{"compound": "lithium tantalum niobium oxide (Li2TaNbO6)", "space_group": "R3", "system": "neutral Nb-site vacancy (V_Nb), relative to the pure elements, supercell of 40 atoms", "method": "DFT-PBEsol", "energy of formation [eV]": 16.7}
{"compound": "Sn3SiO8", "space_group": "Cmmm", "system": "neutral Sn-site vacancy (V_Sn) (site 1 of 2), relative to the pure elements, supercell of 24 atoms", "method": "PET-OMat-S (machine-learned potential)", "energy of formation [eV]": 9.9}
{"compound": "beryllium zinc sulfide (BeZn3S4)", "space_group": "R3m", "system": "neutral Zn-on-Be antisite defect (Zn_Be), relative to the pure elements, supercell of 32 atoms", "method": "DFT (r2SCAN)", "energy of formation [eV]": 0.2}
{"compound": "cobalt nickel silicide (Co3NiSi8)", "space_group": "Pm-3m", "system": "neutral Si-on-Co antisite defect (Si_Co), relative to the pure elements, supercell of 24 atoms", "method": "DFT (r2SCAN)", "remark": "doubtful: it includes the strain energy of another functional's geometry", "energy of formation [eV]": 3.3}
{"compound": "half-Heusler IrMnSb", "system": "neutral Sb interstitial (Sb_i), relative to the pure elements, supercell of 24 atoms", "method": "DFT-PBEsol", "energy of formation [eV]": 1.1}
{"compound": "TiNb2CN2", "space_group": "P-3m1", "system": "neutral Ti-site vacancy (V_Ti), relative to the pure elements, supercell of 24 atoms", "method": "PET-OMAD-S (machine-learned potential)", "energy of formation [eV]": 3.1}
{"compound": "cubic BaZrO3", "space_group": "Pm-3m", "system": "neutral Ba vacancy, 40-atom cell, from the pure elements", "method": "SevenNet-l3i5 (machine-learned potential)", "energy of formation [eV]": 7.5}
{"compound": "B2 ZrRu", "space_group": "Pm-3m", "system": "neutral Zr-on-Ru antisite defect (Zr_Ru), Zr-rich case, periodic cell with 32 atoms", "method": "DFT-PBE", "energy of formation [eV]": 1.1}
{"compound": "GeSi7", "space_group": "P-43m", "system": "neutral Li interstitial defect (Li_i), Si-rich case, periodic cell with 32 atoms", "method": "SevenNet-l3i5 (machine-learned potential)", "energy of formation [eV]": 0.0}
{"compound": "magnesium cadmium zinc selenide (Mg3CdZn2Se6)", "space_group": "P3m1", "system": "neutral Se-site vacancy (V_Se) (site 2 of 6), relative to the pure elements, supercell of 36 atoms", "method": "DFT (r2SCAN)", "energy of formation [eV]": 4.2}
{"compound": "beta-trisilicon tetranitride", "space_group": "P63/m", "system": "neutral Li interstitial defect (Li_i), N-rich case, periodic cell with 42 atoms", "method": "DFT-PBEsol", "energy of formation [eV]": 2.0}
{"compound": "rocksalt indium mononitride", "space_group": "Fm-3m", "system": "neutral H interstitial defect (H_i), N-rich case, periodic cell with 32 atoms", "method": "DFT-PBEsol", "remark": "doubtful", "energy of formation [eV]": 1.2}
{"compound": "Mo6GaAl", "space_group": "Pm-3", "system": "neutral Al-on-Ga antisite, 32-atom cell, from the pure elements", "method": "DFT (LDA)", "remark": "doubtful: it includes the strain energy of another functional's geometry", "energy of formation [eV]": -0.2}
{"compound": "Mo2SBr2", "space_group": "Cmcm", "system": "neutral Br-on-S antisite defect (Br_S) (6-fold site), relative to the pure elements, supercell of 30 atoms", "method": "r2SCAN+SOC", "remark": "doubtful: it includes the strain energy of another functional's geometry", "energy of formation [eV]": 3.1}
{"compound": "Nb3CN2", "space_group": "Amm2", "system": "neutral C-site vacancy (V_C), relative to the pure elements, supercell of 30 atoms", "method": "PET-MAD-S 1.6 (machine-learned potential)", "energy of formation [eV]": 1.8}
{"compound": "Mg3SSeTe", "space_group": "P3m1", "system": "neutral Mg-site vacancy (V_Mg) (next to 1 Se and 3 Te), relative to the pure elements, supercell of 54 atoms", "method": "WC", "remark": "doubtful: it includes the strain energy of another functional's geometry", "energy of formation [eV]": 3.3}